Computed values

Q: What does r²SCAN give for Ti4Sn2CP (space group P-3m1) (1 + 1 superlattice)?
A: The formation enthalpy is -0.8 eV/atom.

Q: What does r2SCAN+rVV10 give for ordered Na2Si0.5Ge0.5O3 (space group Cm) (2 + 2 superlattice)?
A: The formation enthalpy is -2.3 eV/atom.

Q: What does HSE give for Ta3Nb3Te2 (space group R-3) (2 + 2 superlattice)?
A: The formation enthalpy is -0.2 eV/atom.

Q: What does r²SCAN give for RbKCdO2 (space group I4mm)?
A: The formation enthalpy is -1.2 eV/atom.

Q: What does GGA-PBEsol give for AgRuRh2Co2 (space group Pmm2) (1 + 1 superlattice)?
A: The formation enthalpy is 0.3 eV/atom.

Task: estimate the MS0 result for TiAg3 (space group Pmmn) (remark: doubtful: it includes the strain energy of another functional's geometry).
Answer: formation enthalpy 0.0 eV/atom

Q: What does SevenNet-0+D3(BJ) (machine-learned potential) give for ordered SrAgBiSe1.5S1.5 (space group P-1) (2 + 2 superlattice)?
A: The formation enthalpy is -0.9 eV/atom.

Q: What does r²SCAN give for ScInNb2O8 (space group P2) (1 + 1 superlattice)?
A: The formation enthalpy is -2.9 eV/atom.

Task: estimate the GGA-PBEsol result for ordered Ta0.5Nb0.5RuCoPt (space group Pmmm) (2 + 2 superlattice).
Answer: formation enthalpy -0.4 eV/atom

Task: estimate the r²SCAN result for Sr4Ag4AsPBi2 (space group P3m1) (1 + 1 superlattice).
Answer: formation enthalpy -0.8 eV/atom

Task: estimate the r2SCAN+D3(BJ) result for USbAsO6 (space group C2/m) (2 + 2 superlattice).
Answer: formation enthalpy -2.2 eV/atom

Task: estimate the GGA-PBEsol result for Y3Sc3Zn2N2 (space group R-3m) (1 + 1 superlattice).
Answer: formation enthalpy -0.9 eV/atom

Task: estimate the r²SCAN result for ordered Mo0.5W0.5Al5 (space group P321) (2 + 2 superlattice).
Answer: formation enthalpy -0.2 eV/atom

Task: estimate the PET-OMat-S (machine-learned potential) result for SrLaLiSTe2 (space group Cmcm).
Answer: formation enthalpy -1.6 eV/atom

Task: estimate the r²SCAN result for CrRu3Zn2 (space group P4/mmm) (remark: doubtful: it includes the strain energy of another functional's geometry).
Answer: formation enthalpy 0.1 eV/atom

Task: estimate the DFT-LDA result for ZnSiSbAs (space group Pc) (2 + 2 superlattice) (remark: doubtful: it includes the strain energy of another functional's geometry).
Answer: formation enthalpy 0.0 eV/atom